r2SCAN+rVV10 gives In2Au3AgY2 (space group P-4m2) an electronic DOS in a window of about ±0.4 eV centered on the Fermi energy of 0.370 states/eV per atom.
r2SCAN predicts that PbSnPt2Mg4Sr2 (space group Amm2) has an electronic DOS in a window of about ±0.4 eV centered on the Fermi energy of 0.510 states/eV per atom, a largest normal-mode wavenumber at the simulation cell's Brillouin-zone center of 265.2 1/cm and an excess enthalpy over a mechanical mixture of I4mm SrMg2PtSn and I4mm SrMg2PtPb of 1.678 meV/atom.
SCAN+rVV10 predicts that WTe3Se8 (space group R-3m) (under an applied pressure of 2 GPa) has an electronic DOS in a window of about ±0.4 eV centered on the Fermi energy of 0.362 states/eV per atom.
r2SCAN predicts that Al3Ag4 (space group Immm) has an electronic DOS in a window of about ±0.4 eV centered on the Fermi energy of 0.240 states/eV per atom.